With GGA-PBE, we obtain for Na2PtZn (P4/mmm) a density of states within about 0.2 eV of the Fermi level of 0.266 states/eV per atom. With GGA-PBE, we obtain for Na₂HgI₄ (I4̄) a hole mass (harmonic mean over directions) of 0.978 m_e. Calculations on Ca2OsH6 (Fm-3m) with GGA-PBEsol yield a static dielectric constant of 11.2. Calculations on ordered In₀.₅Al₀.₅P (P4̄m2) (uniaxial [001] strain of +2.4%, laterally clamped) with GGA-PBEsol yield a static dielectric constant of 12.4. Calculations on La₂CoIn₅Ga₅ (I4̄m2) with PET-OMat-S (machine-learned potential) (remark: without LO-TO splitting) yield a highest zone-center phonon frequency of 240 cm-1. With PBE+D3(BJ), we obtain for BiSbSe₃ (R3m) (remark: without LO-TO splitting) a highest zone-center phonon frequency of 193 cm-1. With PBEsol+D3, we obtain for ordered In₀.₅Ga₀.₅Se (R3m) ((0001)-plane biaxial strain: +1%) an energy relative to the unstrained cell of 1.296 meV/atom and a mean in-plane stress, positive in tension of 0.914 GPa. With GGA-PBEsol, we obtain for Mg₂Bi (P6/mmm) (remark: without LO-TO splitting) a highest zone-center phonon frequency of 253 cm-1. With SevenNet-0 (machine-learned potential), we obtain for Cu2TlSe2O10 (C2/m) (+3% biaxial strain in the (001) plane, other dimensions held) (remark: doubtful: it relaxed to a cell whose proportions differ from the given one's by over 8%) an energy relative to the unstrained cell of 4.572 meV/atom and a mean in-plane stress, positive in tension of 1.363 GPa. With revTPSS, we obtain for Ag₃Co (Imm2) a density of states within about 0.2 eV of the Fermi level of 0.622 states/eV per atom, a mean Fermi velocity of 3.805 10⁵ m/s, a spin polarisation near the Fermi level of -57.48 % and a largest spin moment on one atom of 1.910 μB. Calculations on ScGeSbSe4 (Cmme) with PET-OMat-S (machine-learned potential) yield a bulk modulus of 52 GPa. With GGA-PBEsol, we obtain for ordered SnS₁.₇₅Se₀.₂₅ (R3m) ((0001)-plane biaxial strain: +1.2%) an energy relative to the unstrained cell of 1.788 meV/atom and a mean in-plane stress, positive in tension of 1.052 GPa.